## orthorhombic I3PbTl (space group No. 63)
DFT-HSE06 results
calculated band gap: 2.76 eV
measured: band gap 2.3 eV (indirect)

## B2 ScZn (space group Pm-3m)
DFT-PBE results
calculated band gap: 0.00 eV

## orthorhombic BaSe4Y2 (space group No. 62)
DFT-HSE06 results
calculated band gap: 2.16 eV

## RbGeBr3 (space group R3c)
DFT-HSE06 results
calculated band gap: 1.67 eV
measured: RbGeBr3 (perovskite): band gap 2.74 eV

## monoclinic BO3Sc (space group No. 15)
GW (G0W0 from r²SCAN) results
calculated band gap: 7.32 eV

## Zr(HPO3)2 (space group P-3m1)
r²SCAN+rVV10 results
calculated band gap: 4.85 eV

## monoclinic HLa6Ni8 (space group No. 5), no spin
DFT-r2SCAN results
calculated band gap: 0.00 eV

## monoclinic GaH2O4Sc (space group No. 6)
DFT-HSE06 results
calculated band gap: 5.61 eV